Calculated properties

PBEsol run on In2PAs (space group P-4m2), -1.2% biaxial strain in the (001) plane finished: lattice constant a = 4.181 Å, lattice constant c = 6.060 Å, density = 5.260 g/cm³, mean distance to the nearest neighbour = 2.567 Å, shortest distance from As to its first shell of neighbours = 2.611 Å, longest distance from As to its first shell of neighbours = 2.611 Å
PBEsol run on Ni₂ZnO₄ (space group Imma), uniaxially strained by -0.75% along [100] finished: lattice constant a = 5.673 Å, lattice constant b = 5.699 Å, lattice constant c = 8.392 Å, density = 6.040 g/cm³, mean distance to the nearest neighbour = 1.919 Å, shortest distance from O to its first shell of neighbours = 1.912 Å
r2SCAN+D3(BJ) run on Pt₃TiSSe₇ (space group Pm), P = 1 GPa finished: lattice constant a = 6.242 Å, lattice constant b = 3.648 Å, lattice constant c = 10.92 Å, density = 8.136 g/cm³, mean distance to the nearest neighbour = 2.464 Å, shortest distance from Se to its first shell of neighbours = 2.484 Å
PBEsol run on GaMoAs (space group I4mm) finished: lattice constant a = 3.279 Å, lattice constant c = 8.331 Å, density = 8.918 g/cm³, mean distance to the nearest neighbour = 2.645 Å, shortest distance from Mo to its first shell of neighbours = 2.628 Å, longest distance from Mo to its first shell of neighbours = 3.279 Å
PBE run on Ni₁₅Co₂FeY₆ (space group R3m) finished: lattice constant a = 4.977 Å, lattice constant c = 48.48 Å
PBEsol run on Hg₂Zn₂Se₃Te (space group Pm), uniaxially strained by +1.2% along [100] finished: lattice constant a = 7.090 Å, lattice constant b = 4.191 Å, lattice constant c = 7.248 Å, density = 6.911 g/cm³, mean distance to the nearest neighbour = 2.547 Å, shortest distance from Te to its first shell of neighbours = 2.625 Å
PBE run on Pt₈GeSi₇ (space group Cm), (010)-plane biaxial strain: +1% finished: lattice constant a = 12.19 Å, lattice constant b = 7.210 Å, lattice constant c = 5.732 Å, density = 12.07 g/cm³, mean distance to the nearest neighbour = 2.456 Å, shortest distance from Ge to its first shell of neighbours = 2.539 Å
PBE run on Cu₉V₂Zr (space group R-3m) finished: lattice constant a = 5.406 Å, lattice constant c = 19.38 Å
PBE run on Ti2NbMoN4 (space group P3m1), -0.5% uniaxial strain along [1-100] finished: lattice constant a = 2.889 Å, lattice constant c = 11.19 Å, density = 6.970 g/cm³, mean distance to the nearest neighbour = 2.149 Å, shortest distance from Mo to its first shell of neighbours = 2.145 Å, longest distance from Mo to its first shell of neighbours = 2.161 Å
PBEsol run on inverse perovskite PbBa₃O (space group Pm-3m) finished: lattice constant a = 5.437 Å, density = 6.562 g/cm³, mean distance to the nearest neighbour = 2.944 Å, shortest distance from Pb to its first shell of neighbours = 3.845 Å, longest distance from Pb to its first shell of neighbours = 3.845 Å [observed: a = 5.459 Å (antiperovskite)]
PBE run on ScYSb₄ (space group Amm2) finished: lattice constant a = 4.396 Å, lattice constant b = 4.314 Å, lattice constant c = 16.50 Å, density = 6.588 g/cm³, mean distance to the nearest neighbour = 3.118 Å, shortest distance from Sb to its first shell of neighbours = 3.080 Å
PBE run on Mn₂Lu₃Si₃ (space group Cmcm) finished: lattice constant a = 4.080 Å, lattice constant b = 10.50 Å, lattice constant c = 13.48 Å
PBEsol run on Ta4OsFe2Ir (space group R-3m), -2.4% uniaxial strain along [0001] finished: lattice constant a = 4.442 Å, lattice constant c = 21.05 Å, density = 16.87 g/cm³, mean distance to the nearest neighbour = 2.622 Å, shortest distance from Os to its first shell of neighbours = 2.624 Å, longest distance from Os to its first shell of neighbours = 2.701 Å
PBE run on Co₅Y₂Si₄ (space group Cmce) finished: lattice constant a = 9.102 Å, lattice constant b = 13.26 Å, lattice constant c = 5.285 Å
LDA run on InAg (space group P4/mmm), (001)-plane biaxial strain: +1.2% finished: lattice constant a = 3.076 Å, lattice constant c = 4.077 Å, density = 9.584 g/cm³, mean distance to the nearest neighbour = 2.981 Å, shortest distance from In to its first shell of neighbours = 2.981 Å, longest distance from In to its first shell of neighbours = 3.076 Å
PBEsol run on Ni₂Co₂SiGe₃ (space group Pm), uniaxially strained by -3% along [010] finished: lattice constant a = 5.364 Å, lattice constant b = 3.155 Å, lattice constant c = 5.910 Å, density = 7.989 g/cm³, mean distance to the nearest neighbour = 2.299 Å, shortest distance from Ni to its first shell of neighbours = 2.279 Å